Computed values

rock-salt LaO in Fm-3m by r2SCAN → spread of the SC gap Δ(k) over the FS (r2SCAN, incl. any SOC correction) 22 %, intrinsic London penetration depth 43 nm, clean-limit coherence length (r2SCAN, with any SOC correction) 35 nm, λ⟨ω²⟩ (r2SCAN, with any SOC correction) 444 meV², logarithmic moment ω_log of the Eliashberg spectral function at the r2SCAN level, after any spin-orbit correction 15.1 meV
AgCdGaTe3 (silver cadmium gallium telluride) in C2221 by r²SCAN+rVV10 → calculated density 5.90 g cm⁻³, energy relative to the most stable decomposition products 8 meV/atom, cohesive energy (E_coh) 2.87 eV/atom
CuAu-ordered copper gallium ditelluride, (001) face by r2SCAN → E_surf 0.37 J/m^2
Sc3PbC in Pm-3m by the Boltzmann equation for a metal (r²SCAN, scaled by Ziman's formula, with PBEsol's spin-orbit correction) → Ziman resistivity ρ_e-ph at T = 77 K (r²SCAN plus SOC correction, if any) 2.45 μΩ cm